Compound & Space group & Case & Functional & Remark & Result \\
\hline
NaCuO & I4/mmm, No. 139 & (001) biaxial strain, ε = +1% & DFT-LDA & - & hole effective mass (harmonic mean over directions) 3.194 m_e; E$_{strain}$ 1.362 meV/atom; avg. in-plane stress (+ = tension) 1.494 GPa \\
CaTi$_{2}$SnO$_{6}$ & Fm$\bar{3}$m, No. 225 & - & DFT (PBE) & doubtful & hole effective mass (harmonic mean over directions) 0.658 m_e \\
ordered Sn$_{0.125}$Ge$_{0.875}$S$_{0.125}$Se$_{0.875}$ & Pm, No. 6 & -0.75% uniaxial strain parallel to [001] & optB88-vdW & - & hole effective mass (harmonic mean over directions) 0.463 m_e \\
TiPtS4 & P2/m & - & PBE+D3(BJ) & doubtful: the gap is so narrow that the bands may be inverted & hole effective mass (harmonic mean over directions) 0.432 m_e \\